DFT results

BaNbS₃ (space group Pm-3m), +0.5% biaxial strain in the (001) plane by r2SCAN+SOC → electronic DOS in a window of about ±0.2 eV centered on the Fermi energy 0.283 states/eV per atom, strain-induced change in total energy 0.581 meV/atom, average in-plane stress (σxx + σyy)/2 (tensile > 0) 0.841 GPa
V (space group Im-3m), +1% biaxial strain in the (111) plane by TM → electronic DOS in a window of about ±0.2 eV centered on the Fermi energy 1.770 states/eV per atom, Fermi-surface average of vF 3.916 10⁵ m/s, strain-induced change in total energy 0.110 meV/atom, average in-plane stress (σxx + σyy)/2 (tensile > 0) 0.568 GPa
MnMo₅ (space group Cmmm) by HSE06 (remark: not the ground state) → electronic DOS in a window of about ±0.2 eV centered on the Fermi energy 0.557 states/eV per atom, spin polarization ratio near the Fermi energy 36.75 %, Hill-averaged shear modulus GH 97.63 GPa, Hill Young's modulus EH 256.6 GPa, maximum spin magnetic moment on a single atom 3.975 Bohr magnetons, νH 0.314
Ni₂RhRu₇ (space group P3m1) by WC → electronic DOS in a window of about ±0.2 eV centered on the Fermi energy 1.002 states/eV per atom